Computed values

Q: What does DD-RSH-CAM give for bismuth incorporated on the gallium sublattice in beta-Ga2O3 (space group C2/m) (4i site, CN = 6 (O), mean d = 2.00 Å) (remark: a further charge may be stable)?
A: The highest stable charge q is 2 e and the lower limit of the stable charge states is 0.00 e.

Task: estimate the LAK on r2SCAN geometries result for an In atom (bonded to 6 O; to 5 O without the defect; 2.95 Å from the defect) at interstitial H (charge -1; as a hydroxyl; nearest metals Zn at 2.5 Å, In at 2.6 Å, In at 2.7 Å, Zn at 2.8 Å and In at 2.8 Å) in amorphous In-Zn-O with In:Zn = 1:1 (remark: such values missed their lab check, which had only other elements; a learned potential made the glass; it may ionize in a larger cell; metals trap two of the electrons, and in HSE06 such forms are almost never as stable as charge +1; includes a lasting rearrangement of the glass).
Answer: C_Q (e²qQ/h) of ¹¹⁵In -273 MHz

Q: What does RPBE//rev-vdW-DF2 give for the reaction Ir(Cp)* → Ir(cyclo[CCHCHCHCH])* + H* on Ir(211) (remark: this method puts whole depositions too far uphill)?
A: The ΔEr (each adsorbed species calculated separately) is 0.03 eV.

Task: estimate the r²SCAN result for Pca21-phase HfO2 with silicon on 3.12% of its cation sites and charge-uncompensated vacancies on 1.56% of its O sites (unstressed, a single quasi-random Hf31SiO63 supercell, uniform P reversal in which polar and spacer layers trade places) (remark: not checked against measurements; another path to the same state is lower).
Answer: polarization switching barrier 67.0 meV per formula unit

Q: What does B3LYP-D4/C-PCM give for the aqueous cleavage of the Ga-O bond of Ga(OH)2(H2O)-OSi(OH)3 (a cluster model of a silicate of Ga) by acid hydrolysis with H3O⁺ (3 further explicit waters, etchant at 1 mol/L, hydrolysis) (remark: this method missed its lab check; the metal has fewer neighbors than in many solids, so may react far more easily than its film; the metal may hold too few waters; ωB97M-V's barriers on metals are below measured ones; forms with a further bridge, which can be much lower, were left out)?
A: The Gibbs free energy rise ΔG (25 °C, between the two barrier-defining points of ωB97M-V) is 40.5 kJ/mol.

Q: What does B2GP-PLYP-D3(BJ)//ωB97X-D3(BJ) give for the gas-phase ion-pair formation e⁻ + Si(NH2)(NMe2)3 → Si(NH2)(NMe2)2⁺ + NMe2⁻ + e⁻ (remark: not checked against measurements)?
A: The thermochemical threshold Eth(0 K) is 8.68 eV.

Q: What does PBE0-D3(BJ)/SMD//B3LYP-D4 give for the aqueous cleavage of the Si-Sn bond of SiF3-SnH3 (a cluster model of SiGeSn) by HF2⁻ (3 further explicit waters, etchant at 1 mol/L, associative path) (remark: this method missed its lab check; rough, as its top isn't a saddle)?
A: The Gibbs free energy of activation ΔG‡ at 25 °C for the greatest climb from the reactants or any previously reached minimum is 28.1 kJ/mol and the log10(k_Eyring/s⁻¹) per bond at 25 °C with 1 mol/L etchant is 7.9.

Q: What does rev-vdW-DF2 give for MoAl12 (space group Im-3)?
A: The nearest-neighbor Al-Al distance is 2.786 Å and the d_min(Al-Mo) is 2.731 Å.

Q: What does rev-vdW-DF2 give for the (110) surface of IrAl (space group Pm-3m) (remark: not checked against measurements)?
A: The γ_surf is 1.97 J/m².

Task: estimate the r2SCAN+rVV10 result for the removal of one surface atom as H2O(g) on initially pristine wurtzite ZnO(10-10) with HCl adsorbed at 8.9 nm⁻² (A = 1.34 nm² per surface cell) (remark: not checked against measurements; a rebuilt layer, which a real surface needn't reach; an upper bound).
Answer: E_removal (easiest site found, any ligands from the surface) 1.68 eV

Q: What does r²SCAN give for Co impurity in V2N (space group P-31m) (chemical-potential range limited by precipitation of the pure elements or by vacancies forming spontaneously, without other compounds as competing phases) (remark: not checked against measurements)?
A: The equilibrium Ea for interstitial diffusion from the ground-state site, V-rich is 3.20 eV and the equilibrium Ea for interstitial diffusion from the ground-state site, N-rich is 4.84 eV.

Q: What does transition-state theory with Eckart tunneling on PW6B95-D3(BJ)//ωB97X-D3(BJ) give for the gas-phase formation of Pt(CH2CHCH2)(HCOO) and CH3CHCH2 from Pt(CH2CHCH2)2 and HCOOH by protonolysis (remark: the same calculation in ωB97M-V missed its lab check on rates; part of the path wasn't followed, so the barrier may be higher)?
A: The log10(k∞/cm³ molecule⁻¹ s⁻¹) at 100 °C is -22.3, the log10(k∞/cm³ molecule⁻¹ s⁻¹) at 200 °C is -20.8, the log10(k∞/cm³ molecule⁻¹ s⁻¹) at 300 °C is -19.7 and the log10(k∞/cm³ molecule⁻¹ s⁻¹) at 400 °C is -18.9.